With DFT (r2SCAN), we obtain for cubic ZrTiMoPt in F-43m a reflectance (450 nm) of 65 %, a reflectance (550 nm) of 56 %, a reflectance (633 nm) of 57 % and a reflectance (650 nm) of 58 %. Calculations on GeH3Cl in Cmc21 with r²SCAN+rVV10 yield an electron mass (along c) of 0.54 m_e, an electron mass (along b) of 0.56 m_e and an electron mass (along a) of 0.62 m_e. With DFT (r2SCAN), we obtain for AuCu3-type ThSn3 a formation energy of -0.42 eV per atom. Calculations on the 119Sn Mössbauer effect in monoclinic CuSnSbTe3 in P2_1/m with r²SCAN+rVV10 yield an isomer shift against CaSnO3 or SnO2 (Sn) of 3.33 mm/s, a quadrupole splitting (Sn) of 0.21 mm/s, a field gradient Vzz (Sn) of -2.25 ×10²¹ V/m² and a field gradient's asymmetry (Sn) of 0.86.